DFT results

We ran PBEsol on Ac2O6PbTh2 (I4/mmm) (wavelength: 633, thickness: 200) and found that its lowest principal plasma energy is 0.01 eV, its energy width ΔE of the transparent range above the lowest plasmon resonance is 1.16 eV, its reflectance at 633 nm is 14 %, its quasi-static Q_LSPR (−ε1/ε2) at 633 nm is 0.00, its CIELAB L* is 51 and its a* (+ red, − green) is -2.